With TM, we obtain for a neutral Ga-on-Ag antisite (Ga_Ag) in Ag₆InGa₈ [R3̄] (30-atom supercell, referenced to the pure elements) (remark: doubtful: it includes the strain energy of another functional's geometry) a formation energy of 0.18 eV. Calculations on Ru-site Pt (Pt_Ru) in Heusler NbRu₂Al (1 out of 16) with DFT-r2SCAN yield a lattice constant a of 6.164 Å, a mean distance from the doped site to its 8 nearest neighbours of 2.700 Å and a change in volume per atom of 0.412 %. With optPBE-vdW, we obtain for Si-site Ga (Ga_Si) (site 2 of 3) in beta′-Mg₉Si₅ (1 out of 10) a substitution energy of 0.14 eV. Calculations on the (100) face of Pb₅SSe₃Te [I4mm] (film 8.7 angstroms in thickness) with HISS (remark: doubtful: it includes the strain energy of another functional's geometry) yield a surface energy of 0.21 J/m2. Calculations on the (100) surface of Ta3Mo [Pmma] (4.6 Å film) with DFT-r2SCAN yield a mean distance to the nearest neighbour of 2.654 Å, a distance between the film's outermost nuclei of 2.289 Å and a shortest distance between two atoms of 2.580 Å. Calculations on Hf₂TaW₃Sn₂ [Cm] with DFT-PBEsol yield a density of 14.78 g/cm³, a mean distance to the nearest neighbour of 2.767 Å, a lattice constant a of 9.027 Å, a lattice constant b of 6.774 Å, a lattice constant c of 10.01 Å and a β of the conventional cell of 103.1 °. Calculations on the (001) surface of Fe3Ni2 [Pmna] (11.3 Å film) with PET-OMat-S (machine-learned potential) yield a surface energy of 2.14 J/m2. Calculations on Ga2Al3 [R-3m] with vdW-DF-C09 (remark: doubtful: it includes the strain energy of another functional's geometry) yield a formation energy of 0.02 eV/atom. With PET-OMat-S (machine-learned potential), we obtain for a neutral Ni vacancy defect (v_Ni) (site 3 of 3) in Ni₅ZnAl₂ [Cmmm] (32-atom supercell, referenced to the pure elements) a formation energy of 1.51 eV. With DFT-HSE06, we obtain for the (11-20) surface of MnSe [P63/mmc] (5.6 Å film) (remark: not the ground state) a net magnetic moment of 2.50 μB/atom. Calculations on CsTl₂NbTe₄ [I4̄2m] with DFT-HSE06 yield a calculated band gap of 2.29 eV. Calculations on the (101̄0) face of Sc₃Ru₃Ge₂Si [P6̄2m] (film 17.9 angstroms in thickness) with r2SCAN+SOC yield a calculated band gap of 0.00 eV. With DFT-HSE06, we obtain for a neutral P-on-Al antisite in Ga3AlN2P2 [Amm2] (32-atom cell) a calculated widest gap near the Fermi level of 0.823 eV and a calculated gap between filled and empty levels of 0.823 eV. With DFT-r2SCAN, we obtain for a neutral Sb vacancy defect (v_Sb) (next to 3 Al and 1 Ga) in Ga₅Al₂As₅Sb₂ [Cm] (42 atoms/cell) (remark: doubtful: the moment doesn't fit the electron count, so bands are partly filled on this k-mesh) a net spin moment of the cell of 0.755 μB and a largest spin moment on one atom of 0.087 μB. Calculations on a neutral Sb-on-Hf antisite (Sb_Hf) in Hf₂ZrNi₄Sb₄ [I4̄2m] (33-atom supercell, referenced to the pure elements) with DFT-PBEsol yield a formation energy of 3.03 eV. Calculations on a sheet of Sn2NiF6 with DFT-r2SCAN yield an electron affinity of 4.04 eV.